{"formula": "ZrVC", "sg": "I4̄2d", "xc": "DFT (r2SCAN)", "volume per atom [Å³ per atom]": 14.0}
{"formula": "Pd₂InHf", "sg": "P4/mmm", "xc": "HISS", "volume per atom [Å³ per atom]": 18.1}
{"formula": "double perovskite Ba₂ErTaO₆", "xc": "DFT (r2SCAN)", "volume per atom [Å³ per atom]": 15.0}
{"formula": "MoTa₂W₃", "sg": "P3̄m1", "xc": "PET-OMat-S (machine-learned potential)", "volume per atom [Å³ per atom]": 16.7}